Calculated properties

When Li3InSb2 (I-42d) is calculated with HSE06 with spin-orbit coupling, the calculated electronic band gap is 1.13 eV.
When Ag₂Al₂TeSe₃ (C2, monoclinic) is calculated with r²SCAN+rVV10, the shear modulus is 16 GPa and the Young's modulus (Y) is 44 GPa.
We ran DFT (r2SCAN) on RuO3 (R-3c) and found that its bulk elastic modulus is 88 GPa.
We ran DD-r²SCANH on KB5C (P4mm) and found that its calculated electronic band gap is 1.92 eV.
When natisite-type Li₂TiSiO₅ is calculated with DFT (r2SCAN), the ΔHf is -2.95 eV per atom.
When Mg₂Zr₂N (P3̄m1, trigonal) is calculated with DFT (r2SCAN), the average surface energy of the equilibrium crystal shape is 1.16 J/m^2, the area fraction of the dominant facet family in the Wulff shape is 37 %, the Wulff shape flatness is 1.61, the elongation of the crystal's equilibrium form is 1, the sphericity of the equilibrium crystal shape is 0.88 and the E_form (5 nm NP) is -0.615 eV per atom.
We ran DFT (r2SCAN) on the (112̄0) face of KZnBe₃AsTe₃ (P3m1, trigonal) and found that its E_surf is 0.36 J/m^2.
We ran DFT (r2SCAN) on ScCoGe (P6̄2m, hexagonal) and found that its bulk elastic modulus is 117 GPa.
We ran r²SCAN+rVV10 on an O interstitial in RbLa₄InTe₄ (P2/m, monoclinic) and found that its E_bind (single O interstitial) is 4.50 eV, its relaxation volume of one O interstitial is 6.2 Å^3 and its total magnetic moment of the cell with one extra O atom relative to the pristine cell is 0.00 μB.
We ran DFT (r2SCAN) on the (012) surface of Sn2TeSe (Pmc21) and found that its E_surf is 0.20 J/m^2.
When KNaLa₁₆Ge₈Te₉ (P3m1, trigonal) is calculated with DFT (r2SCAN), the mass density is 5.70 g cm⁻³, the decomposition energy (negative if stable) is 31 meV/atom, the energy of cohesion is 4.77 eV per atom and the N(EF) is 0.08 per eV per atom.
When Ag₂CdSnTe₃S (Cm, monoclinic) is calculated with r²SCAN+rVV10, the ΔHf is -0.26 eV per atom.